| Formula | Symmetry | Case | Theory | Remark | Result |
|---|---|---|---|---|---|
| WMo3Se6Te2 | P3m1 | Bi substituting for Te (site 1 of 2), 1 in 6 | PBE | doubtful | net spin magnetic moment per cell 0.302 Bohr magnetons; largest on-site spin moment 0.045 Bohr magnetons |
| GaAlN2 | P3m1 | (11-20) surface, 9.5 Å film | r2SCAN | - | specific surface energy 2.21 J/m² |